Calculated properties

With GGA-PBEsol, we obtain for tetragonal LaYAl2O6 (lanthanum yttrium aluminum oxide) (P4/mmm) a calculated density of 6.054 g/cm³, an avg. NN distance rNN of 2.015 Å, a mean bond length at the La site for 12-fold coordination of 2.653 Å and a mean bond length at the Y site for 12-fold coordination of 2.619 Å.
When SiO2 (phase not stated) is measured, the mean surface energy is 0.287 J/m². Calculations on the (100) surface of stishovite (SiO2) (P42/mnm) (8.5 Å film) with BKS (force field) yield a surface formation energy of 3.04 J/m².
Calculations on a (001)-oriented tetragonal intermetallic Nb3Au2 surface (I4/mmm) (slab thickness = 15.1 Å) with PET-MAD-S 1.6 (machine-learned potential) yield a surface formation energy of 1.47 J/m².
Calculations on a (100)-oriented surface of tetragonal CdZn2S3 (cadmium zinc sulfide) (I-4m2) (slab thickness = 7.9 Å) with GLLB-SC yield a calculated minimum direct energy gap of 3.529 eV.